Simulation summary

Calculations on AgBiO2 (R-3m) with hybrid DFT (HSE06) (remark: doubtful: it includes the strain energy of another functional's geometry) yield a relative total energy (C2/m phase taken as zero) of 51.77 meV/atom.
Calculations on CsBeAs (P63/mmc) with hybrid DFT (HSE06) (remark: doubtful: it includes the strain energy of another functional's geometry) yield a relative total energy (C2/m phase taken as zero) of 113.3 meV/atom.
Calculations on WAlO$_{4}$ (P2$_{1}$/c, monoclinic) with vdW-DF3-opt2 (remark: doubtful: it includes the strain energy of another functional's geometry) yield a relative total energy (C2/m phase taken as zero) of 126.5 meV/atom.